Computed values

Task: estimate the PBEsol on HSE06 geometries result for Fe on Ga's site next to S on N's site in wurtzite GaN (space group P63mc) (charge 0, spin 2, about Cs symmetry, nucleus: Ga with 4 N at 1.91 to 1.97 Å, 3.23 Å from the atom with the most spin, mean of 2 alike).
Answer: ⁶⁹Ga quadrupole coupling constant -9.44 MHz and net spin within the atom's Voronoi cell 0.011 electrons